Computed values

With PET-OMat-S (machine-learned potential), we obtain for tetragonal MoAg (space group P4/mmm) ((001) biaxial strain, ε = +1.2%) an energy relative to the unstrained cell of 4.053 meV/atom and a mean in-plane stress, positive in tension of 3.192 GPa. Calculations on ReO3-type WO₃ (uniaxial strain ∥ [001]: -1%) with PBE yield an energy relative to the unstrained cell of 2.840 meV/atom and a uniaxial stress, positive in tension of -6.362 GPa. With WC, we obtain for tetragonal BaSe₃ (space group P4̄2₁m) ((001) biaxial strain, ε = +2.25%) an energy relative to the unstrained cell of 5.708 meV/atom and a mean in-plane stress, positive in tension of 1.623 GPa. Calculations on orthorhombic SnGeN₂ (space group Ima2) ([001], [100] shear strain component = +1.2%) with PET-MAD-S 1.6 (machine-learned potential) yield an energy relative to the unstrained cell of 0.309 meV/atom and a shear stress of 0.616 GPa. Calculations on tetragonal Hf₂TiSiO₈ (space group I4̄m2) (+2.4% strain along [110], no Poisson relaxation) with PET-OMat-S (machine-learned potential) yield an energy relative to the unstrained cell of 5.522 meV/atom and a uniaxial stress, positive in tension of 6.170 GPa. Calculations on trigonal In₂GaPAs₂ (space group P3m1) (uniaxial strain ∥ [0001]: +3%) with PBEsol yield an energy relative to the unstrained cell of 7.416 meV/atom and a uniaxial stress, positive in tension of 3.159 GPa. With PET-OMAD-S (machine-learned potential), we obtain for trigonal ScGaAlN₃ (space group P3m1) ([11̄00], [112̄0] shear strain component = +5.4%) an energy relative to the unstrained cell of 14.34 meV/atom and a shear stress of 8.869 GPa. Calculations on monoclinic ZrMoO₅ (space group Pm) ((010) biaxial strain, ε = -1%) with CHGNet 0.3.0+D3(BJ) (machine-learned potential) yield an energy relative to the unstrained cell of 1.828 meV/atom and a mean in-plane stress, positive in tension of -2.334 GPa. Calculations on monoclinic ScAlB₂N₄ (space group Pm) (-3% strain along [001], no Poisson relaxation) with SevenNet-0 (machine-learned potential) yield an energy relative to the unstrained cell of 10.38 meV/atom and a uniaxial stress, positive in tension of -13.12 GPa. With PET-OMat-S (machine-learned potential), we obtain for NiTa2O6 (space group P-1) (+2% biaxial strain in the (001) plane, other dimensions held) an energy relative to the unstrained cell of 5.224 meV/atom and a mean in-plane stress, positive in tension of 2.922 GPa. With PET-OMAD-S (machine-learned potential), we obtain for CaCu5-type SrCu5 (space group P6/mmm) (-3% biaxial strain in the (0001) plane, other dimensions held) an energy relative to the unstrained cell of 17.70 meV/atom and a mean in-plane stress, positive in tension of -6.671 GPa. With CHGNet 0.3.0 (machine-learned potential), we obtain for rhombohedral Cd₃Hg₂Zn₂Te₇ (space group R3m) ((0001) biaxial strain, ε = +0.75%) an energy relative to the unstrained cell of 0.181 meV/atom and a mean in-plane stress, positive in tension of 0.106 GPa. With MACE-MPA-0 (machine-learned potential), we obtain for Co2PdPtCu4 (space group P4mm) (+1.5% biaxial strain in the (001) plane, other dimensions held) an energy relative to the unstrained cell of 5.777 meV/atom and a mean in-plane stress, positive in tension of 4.653 GPa. Calculations on orthorhombic PbSnO₃ (space group Amm2) ((010) biaxial strain, ε = +2.25%) with LDA yield an energy relative to the unstrained cell of 10.31 meV/atom and a mean in-plane stress, positive in tension of 5.279 GPa. Calculations on an ultrathin sheet of Ga₂TeSe (in-plane ε_xx = ε_yy = +2%) with revPBE yield an energy relative to the unstrained cell of 6.675 meV/atom and a mean in-plane stress, positive in tension of 1.306 N/m. Calculations on MnFeTi4O8 (space group F-43m) (+2% biaxial strain in the (001) plane) with SevenNet-0 (machine-learned potential) yield an energy relative to the unstrained cell of 2.899 meV/atom and a mean in-plane stress, positive in tension of 2.166 GPa. With r2SCAN+D3(BJ), we obtain for Hf3Zr2S5Te5 (space group P3m1) (+1.5% biaxial strain in the (0001) plane) an energy relative to the unstrained cell of 3.594 meV/atom and a mean in-plane stress, positive in tension of 1.561 GPa. With rev-vdW-DF2, we obtain for an ultrathin sheet of GeSb₂S₄ (in-plane ε_xx = ε_yy = -1%) an energy relative to the unstrained cell of 1.694 meV/atom and a mean in-plane stress, positive in tension of -1.377 N/m. Calculations on Ti3Nb3Al2C4 (space group P3m1) (-1% uniaxial strain along [11-20]) with PET-MAD-S 1.6 (machine-learned potential) yield an energy relative to the unstrained cell of 1.322 meV/atom and a uniaxial stress, positive in tension of -3.271 GPa. Calculations on full-Heusler Co₂MnGa (uniaxial strain ∥ [110]: -1.5%) with MACE-MPA-0 (machine-learned potential) yield an energy relative to the unstrained cell of 1.995 meV/atom and a uniaxial stress, positive in tension of -3.536 GPa. Calculations on trigonal Sn₅Ge₇Si₄ (space group P3m1) ([11̄00], [112̄0] shear strain component = +1.5%) with PET-OMAD-S (machine-learned potential) yield an energy relative to the unstrained cell of 0.451 meV/atom and a shear stress of 0.388 GPa. With MACE-MPA-0 (machine-learned potential), we obtain for TiMoNb3Ru5 (space group Pm) (+1% uniaxial strain along [100]) an energy relative to the unstrained cell of 0.803 meV/atom and a uniaxial stress, positive in tension of 1.598 GPa. With PET-MAD-S 1.6 (machine-learned potential), we obtain for rhombohedral HgZn₄S₅ (space group R3m) ([0001], [112̄0] shear strain component = +2.4%) an energy relative to the unstrained cell of 0.870 meV/atom and a shear stress of 0.571 GPa. With PET-OMat-S+D3(BJ) (machine-learned potential), we obtain for orthorhombic SrH₄O₃ (space group Pmc2₁) ((100) biaxial strain, ε = -1.6%) an energy relative to the unstrained cell of 1.145 meV/atom and a mean in-plane stress, positive in tension of -1.223 GPa.